Calculations on TiMoAl4 [Amm2] ((010) in-plane biaxial strain of +1%) with GGA-PBEsol yield a longest distance from Al to its first shell of neighbours of 2.905 Å and a strain normal to the (010) plane of -1.039 %.

Calculations on PbAl2S4 [Cccm] ((001) in-plane biaxial strain of -1%) with GGA-PBEsol yield a longest distance from Al to its first shell of neighbours of 2.288 Å and a strain normal to the (001) plane of 0.782 %.

Calculations on Ga3Al3NAs5 [Pm] (uniaxially strained by +1.2% along [001]) with GGA-PBEsol yield a longest distance from Al to its first shell of neighbours of 2.433 Å and a mean transverse strain of -0.343 %.

Calculations on Ga4AlP5 [Imm2] (-2.4% biaxial strain in the (001) plane) with GGA-PBE yield a longest distance from Al to its first shell of neighbours of 2.360 Å and a strain normal to the (001) plane of 2.050 %.

With GGA-PBE, we obtain for CuIn2Al3O8 [Cm] (-0.8% biaxial strain in the (001) plane) a longest distance from Al to its first shell of neighbours of 2.006 Å and a strain normal to the (001) plane of 0.870 %.

With GGA-PBEsol, we obtain for Cu3In2AlO6 [C2/m] ((001) in-plane biaxial strain of +1%) a longest distance from Al to its first shell of neighbours of 2.019 Å and a strain normal to the (001) plane of -0.951 %.

Calculations on GaAl2InO6 [Cm] ((001) in-plane biaxial strain of +2%) with GGA-PBE yield a longest distance from Al to its first shell of neighbours of 2.121 Å and a strain normal to the (001) plane of -1.465 %.

With GGA-PBEsol, we obtain for Ga3AlSbPAs2 [Pm] ((001) in-plane biaxial strain of -0.75%) a longest distance from Al to its first shell of neighbours of 2.486 Å and a strain normal to the (001) plane of 0.447 %.

Calculations on CuAlSe2 (copper aluminium diselenide) [Amm2] ((001) in-plane biaxial strain of -1%) with rev-vdW-DF2 yield a longest distance from Al to its first shell of neighbours of 2.600 Å and a strain normal to the (001) plane of 0.409 %.

With GGA-PBE, we obtain for Ga3AlN4 [Pm] (-0.75% biaxial strain in the (001) plane) a longest distance from Al to its first shell of neighbours of 1.911 Å and a strain normal to the (001) plane of 0.456 %.

Calculations on AgAlSeS [I212121] ((001) in-plane biaxial strain of -3%) with GGA-PBEsol yield a longest distance from Al to its first shell of neighbours of 2.384 Å and a strain normal to the (001) plane of 4.333 %.

Calculations on Ga2AlP3 [C222] ((010) in-plane biaxial strain of -1.5%) with GGA-PBE yield a longest distance from Al to its first shell of neighbours of 2.367 Å and a strain normal to the (010) plane of 1.333 %.

With GGA-PBEsol, we obtain for InAlPSb [Pmm2] (uniaxially strained by +1.2% along [001]) a longest distance from Al to its first shell of neighbours of 2.638 Å and a mean transverse strain of -0.402 %.

With GGA-PBE, we obtain for Al4Te2SeS [Pm] ((100) in-plane biaxial strain of -0.5%) a longest distance from Al to its first shell of neighbours of 2.681 Å and a strain normal to the (100) plane of 0.568 %.

Calculations on Ru4Cu3Al3 [C2/m] ((001) in-plane biaxial strain of +3%) with r²SCAN (remark: doubtful: two programs disagree under PBEsol) yield a longest distance from Al to its first shell of neighbours of 3.064 Å.

With GGA-PBE, we obtain for RhCu2Al6 [C2/m] (uniaxially strained by -1% along [100]) a longest distance from Al to its first shell of neighbours of 3.108 Å and a mean transverse strain of 0.341 %.